Computed values

When CaCuAl (space group P-6m2) is calculated with mBEEF, the calculated band gap Eg is 0.0 eV.